Q: What does r2SCAN give for Ge2Te3 [C2/m]?
A: The shear modulus is 3 GPa and the Young's modulus (Y) is 8 GPa.

Q: What does r²SCAN, from the Fermi surface give for Nb4TaBa2O9 [P4/mmm]?
A: The average plasma frequency is 3.06 eV.

Q: What does r2SCAN give for the (100) surface of Mg2SnSiP4 [I-4]?
A: The specific surface energy is 1.05 J m⁻².

Task: estimate the r2SCAN result for the (010) surface of β-SnB4O7.
Answer: specific surface energy 0.58 J m⁻²

Q: What does derived from first-order quasi-harmonic phonons in HSE06 (with r²SCAN's k-mesh correction) give for Al2MgGeN4 [I-42m]?
A: The HSE06 thermoelastic relaxation strength Δ at 300 K is 2.40 parts per thousand.

Task: estimate the r²SCAN+rVV10 result for Cd2MgTe3 [Cc] (temperature: 300).
Answer: lattice thermal conductivity along the most conductive direction at 300 K (BTE, r2SCAN) 3.84 W/m-K, κL (avg., isotopically pure, 300 K, r2SCAN-BTE) 3.55 W/m-K, proportion of heat-carrying phonon scattering due to four-phonon interactions in an r2SCAN BTE calculation at 300 K 23.6 %, r2SCAN BTE mean free path Λ50 at 50% thermal conductivity accumulation at 300 K 163.3 nm, lattice contribution to the thermal conductivity along a at 300 K (Boltzmann transport, r2SCAN functional) 3.60 W/m-K and b-axis κl at T = 300 K obtained by solving the BTE with the r²SCAN functional 3.40 W/m-K

Task: estimate the HSE06 result for ScBiS3 [R3c].
Answer: calculated band gap Eg 2.44 eV

Q: What does r2SCAN give for Zn3AuSr4 [P4/mmm]?
A: The K0 is 32 GPa.

Task: estimate the PBEsol result for CoB [Pnma].
Answer: mass density 7.70 g/cm^3, energy relative to competing phases -173 meV/atom and density of states at the Fermi energy 0.10 per eV per atom
Experiment gives it a density of 7.323 g/cm³ (X-ray).

Q: What does r²SCAN+rVV10 give for the (0001) surface of SbTe [P-3m1]?
A: The specific surface energy is 0.17 J m⁻².

Task: estimate the HISS result for SrGeSe2 [P21/c].
Answer: calculated bandgap energy Eg from HISS 2.16 eV and calculated smallest vertical gap relative to the band gap Eg, both from HISS 0.00 eV

Q: What does r²SCAN+rVV10 give for Ga2Se [P-3m1]?
A: The shear modulus is 31 GPa and the Young's modulus (Y) is 77 GPa.

Q: What does r²SCAN+U give for SrV10O15 [Cmce] (remark: the magnetic order is undecided)?
A: The magnetic moment is 0.00 μ_B/atom.

Q: What does r2SCAN give for the (010) surface of HgCu2SiSe3S [Cm]?
A: The specific surface energy is 0.46 J m⁻².

Q: What does PBEsol give for L12 Fe3Ge?
A: The mean spin polarisation of the phonon-limited current is 37 %, the maximum current spin polarization in any direction (electron–phonon scattering only) is 37 %, the absolute value of the average spin polarisation of the phonon-limited current is 37 % and the ρph(300 K) along the most conductive axis is 23.71 μΩ-cm.

Q: What does r²SCAN+rVV10 give for the (210) surface of ordered In0.75Ga0.25Bi [P-43m]?
A: The specific surface energy is 0.46 J m⁻².

Q: What does r2SCAN give for ScHfSb [P4/nmm]?
A: The magnetic moment is 0.00 μ_B/atom.

Q: What does r2SCAN give for SrMgCl4 [P2/c]?
A: The mean atomic volume is 25.3 A^3/atom.

Q: What does the Boltzmann equation for a metal (on r²SCAN's electron-phonon coupling, with PBEsol's spin-orbit correction) give for SnMo3Nb3Si [R3]?
A: The electronic mean free path ℓ at T = 300 K from r²SCAN, with any spin–orbit coupling correction included is 4.0 nm, the phonon-limited electrical resistivity at 300 K (r2SCAN, including any spin-orbit correction) is 55.71 μΩ-cm, the r2SCAN resistivity of a square wire of width 8 nm at 300 K, including any spin-orbit correction is 71.4 μΩ-cm, the electron transport relaxation time τtr at 300 K (Drude model, r2SCAN, incl. any SOC correction) is 9.9 fs, the electrical resistivity anisotropy ratio (max/min) is 1.03 and the ρph(300 K) along the most conductive axis is 54.51 μΩ-cm.

Task: estimate the r2SCAN result for Al2Sr3As4 [C2/c].
Answer: lattice contribution to the thermal conductivity along a at 300 K (Boltzmann transport, r2SCAN functional) 1.85 W/m-K, b-axis κl at T = 300 K obtained by solving the BTE with the r²SCAN functional 1.94 W/m-K, c-axis lattice thermal conductivity at 300 K from the Boltzmann transport equation with r2SCAN 1.54 W/m-K, r2SCAN BTE mean free path Λ50 at 50% thermal conductivity accumulation at 300 K 31.8 nm, κL (avg., isotopically pure, 300 K, r2SCAN-BTE) 1.78 W/m-K and proportion of heat-carrying phonon scattering due to four-phonon interactions in an r2SCAN BTE calculation at 300 K 11.0 %

Q: What does r2SCAN give for VZrC2 [R-3m]?
A: The r2SCAN Fermi-surface spread of the superconducting gap Δk, including any spin-orbit correction is 56 %, the London magnetic penetration depth of the defect-free crystal (r2SCAN plus any SOC correction) is 59 nm, the coherence length ξ of the defect-free superconductor from r2SCAN, with any correction for spin-orbit interaction is 26 nm, the λep⟨(ħω)²⟩ in r²SCAN, including any correction for spin–orbit coupling is 1184 meV² and the logarithmic average phonon frequency ω_log is 23.3 meV.

Task: estimate the r2SCAN result for Ga8CoLi2 [P4/mmm].
Answer: mass density 6.11 g/cm^3, energy relative to competing phases 62 meV/atom, energy of cohesion 2.96 eV atom⁻¹ and density of states at the Fermi energy 0.29 per eV per atom

Task: estimate the r²SCAN+rVV10 result for the (001) surface of Cu2SiTe2Se [Cc] (remark: may be polar).
Answer: specific surface energy 0.48 J m⁻²

Q: What does r2SCAN give for ordered Hf0.75Zr0.25O2 [I-42m]?
A: The K0 is 197 GPa.